First-principles data

Task: estimate the DFT-r2SCAN result for the Ca-Mg-Sn compound Ca3MgSn12 in P4/mmm.
Answer: dNN(Mg–Sn) 3.26 Å, minimum Sn–Sn interatomic distance 3.26 Å and dNN(Ca–Sn) 3.33 Å

Q: What does DFT-r2SCAN give for the Ca-In-Ga compound Ca2In3Ga2 in C2/m?
A: The minimum Ga–Ga interatomic distance is 2.53 Å, the dNN(In–Ga) is 2.79 Å and the dNN(Ca–Ga) is 3.15 Å.

Q: What does DFT-r2SCAN give for the Ni-Rh-Ir compound NiRh6Ir in C2/m?
A: The dNN(Ni–Rh) is 2.64 Å, the minimum Rh–Rh interatomic distance is 2.64 Å and the dNN(Rh–Ir) is 2.67 Å.

Task: estimate the r2SCAN+U+rVV10 result for MnGe2Cl6 in C2/m.
Answer: dNN(Mn–Cl) 2.44 Å and dNN(Ge–Cl) 2.47 Å

Task: estimate the DFT-r2SCAN result for the Cu-Ga-Al compound Cu10GaAl6 in P-31m.
Answer: dNN(Cu–Al) 2.47 Å, minimum Cu–Cu interatomic distance 2.53 Å and dNN(Ga–Al) 2.70 Å

Q: What does r2SCAN+rVV10 give for Ra3MnPaS6 (radium manganese protactinium sulfide) in R-3c?
A: The dNN(Mn–S) is 2.61 Å, the dNN(Pa–S) is 2.75 Å and the dNN(Ra–S) is 3.24 Å.

Q: What does DFT-r2SCAN give for the Fe-Ir compound FeIr3 in Pmmm?
A: The minimum Ir–Ir interatomic distance is 2.64 Å and the dNN(Fe–Ir) is 2.67 Å.

Q: What does DFT-r2SCAN give for La7Ir2Te2 in Imm2?
A: The dNN(La–Ir) is 2.95 Å and the dNN(La–Te) is 3.31 Å.

Q: What does r2SCAN+U give for ZnCo2F6 (zinc cobalt fluoride) in P-31m?
A: The dNN(Co–F) is 2.04 Å and the dNN(Zn–F) is 2.05 Å.

Task: estimate the DFT-r2SCAN result for the Sr-Au-Al compound Sr2Au5Al in I4mm.
Answer: dNN(Au–Al) 2.47 Å and dNN(Sr–Au) 3.28 Å

Q: What does DFT-r2SCAN give for As1 O1 Y2 in Pmmn?
A: The dNN(Y–O) is 2.24 Å and the dNN(Y–As) is 2.93 Å.

Task: estimate the DFT-r2SCAN result for the Zr-Al compound ZrAl2 in P63/mmc.
Answer: minimum Al–Al interatomic distance 2.57 Å and dNN(Zr–Al) 3.09 Å

Task: estimate the DFT-r2SCAN result for CrPd12Sb3 in P4/mmm.
Answer: dNN(Pd–Sb) 2.74 Å, dNN(Cr–Pd) 2.78 Å and minimum Pd–Pd interatomic distance 2.78 Å

Task: estimate the DFT-r2SCAN result for Ag1 Al1 O8 Se2 in P-3.
Answer: dNN(Se–O) 1.61 Å, dNN(Al–O) 1.89 Å and dNN(Ag–O) 2.84 Å

Task: estimate the DFT-r2SCAN result for Ta2Nb2Pd in I4/mmm.
Answer: dNN(Ta–Pd) 2.82 Å and minimum Nb–Nb interatomic distance 2.83 Å

Task: estimate the DFT-r2SCAN result for C1 Hf3 N3 Zr1 in Pm-3m.
Answer: dNN(Hf–C) 2.28 Å, dNN(Hf–N) 2.28 Å and dNN(Zr–N) 2.28 Å

Task: estimate the DFT-r2SCAN result for the Ba-Au-Ga compound Ba3Au3Ga2 in Cmcm.
Answer: dNN(Au–Ga) 2.61 Å and dNN(Ba–Au) 3.31 Å

Task: estimate the DFT-r2SCAN result for the Sc-Ni compound ScNi3 in Pm-3m.
Answer: dNN(Sc–Ni) 2.60 Å

Task: estimate the DFT-r2SCAN result for the Ca-La compound Ca2La3 in R-3m.
Answer: minimum La–La interatomic distance 3.78 Å and minimum Ca–Ca interatomic distance 3.82 Å

Task: estimate the r2SCAN+U result for Cs3Mg2PuBr9 (cesium magnesium plutonium bromide) in P-3m1.
Answer: dNN(Mg–Br) 2.66 Å, dNN(Pu–Br) 2.97 Å and dNN(Cs–Br) 3.90 Å

Task: estimate the DFT-r2SCAN result for the Tb-Ni-Ga compound Tb3Ni6Ga2 in Im-3m.
Answer: dNN(Ni–Ga) 2.46 Å and dNN(Tb–Ni) 2.75 Å

Q: What does DFT-r2SCAN give for CsPN2 in C2/c?
A: The dNN(P–N) is 1.66 Å and the dNN(Cs–N) is 3.29 Å.

Task: estimate the DFT-r2SCAN result for the Mo-Mn-Fe-Al compound MoMnFeAl in P4mm.
Answer: dNN(Fe–Al) 2.58 Å, dNN(Mo–Fe) 2.58 Å and dNN(Mn–Al) 2.65 Å

Q: What does DFT-r2SCAN give for the Sr-Ag-In compound SrAgIn2 in Cmcm?
A: The dNN(Ag–In) is 2.91 Å and the dNN(Sr–Ag) is 3.25 Å.